Calculated properties

Task: estimate the HSE06@PBE result for tetragonal ZrSn$_2$GeO$_8$ [I-4, no. 82].
Answer: theoretical band gap E$_g$ 3.90 eV

Task: estimate the DFT-PBEsol result for the (010) surface of VW2CN2 [Amm2] (7.1 Å film).
Answer: surface energy per unit area 3.06 J m-2

Task: estimate the DFT-r2SCAN result for a (11-20) film of ScB2 (about 8 Å thick) (remark: doubtful).
Answer: average DOS within approximately ±0.2 eV of the Fermi level 0.334 states/eV per atom

Q: What does PBEsol+D3 give for the (11-20) face of trigonal InAl$_2$Sb$_3$ [P3m1, no. 156] (6.7 Å thick)?
A: The conduction band minimum below the vacuum level is 4.58 eV.

Q: What does DFT-PBEsol give for a Sb-on-Zn substitution (site 2 of 2) in trigonal CdHgZn$_2$S$_4$ [P3m1, no. 156] (1-in-8 replacement)?
A: The substitution energy is 2.99 eV.

Task: estimate the DFT-PBE result for a neutral F vacancy defect (next to 1 Co and 2 Ni) in orthorhombic CoNiF$_4$ [Cmmm, no. 65] (24-site supercell).
Answer: average outward breathing displacement of the defect's nearest neighbours -0.021 Å and maximum atomic displacement in the host lattice 0.087 Å

Task: estimate the DFT-PBEsol result for neutral Hg on the Zn site in monoclinic Hg$_2$ZnTe$_3$ [C2, no. 5] (-2% biaxial strain in the (100) plane of the ordered structure, 24-atom supercell, referenced to the pure elements).
Answer: defect formation enthalpy ΔH$_f$ 0.37 eV

Q: What does DFT-PBEsol give for CuMg2GaS4 [I-42m]?
A: The crystallographic density D$_x$ is 3.167 g/cm3, the nearest-neighbor distance averaged over all atoms is 2.329 Å, the lattice parameter a is 5.457 Å, the unit-cell edge length c is 10.92 Å and the average distance between Mg and its 4 nearest neighbours is 2.428 Å.

Q: What does DFT-PBE give for trigonal In$_3$Al$_3$P$_3$Sb$_2$As [P31m, no. 157]?
A: The E$_f$ is -0.23 eV/atom.

Task: estimate the DFT-r2SCAN result for IrCoCu2Al4 [P4mm, no. 99].
Answer: average DOS within approximately ±0.4 eV of the Fermi level 0.206 states/eV per atom, spin polarization near E$_F$ 23.42 % and maximum local spin moment 0.919 μ_B

Q: What does PBE0 give for neutral Mo on the W site in a sheet of WMoS$_4$ (36-site supercell)?
A: The theoretical widest gap in the density of states around E$_F$ is 2.909 eV and the theoretical energy separation between the highest filled and lowest empty states is 2.909 eV.

Task: estimate the r2SCAN+rVV10 result for TaSnSe4 [P2/m].
Answer: average DOS within approximately ±0.4 eV of the Fermi level 0.322 states/eV per atom